Q: What does DD-r2SCANH with spin-orbit coupling give for CuGa4As3S2 (I-4m2)?
A: The calculated bandgap energy is 1.03 eV.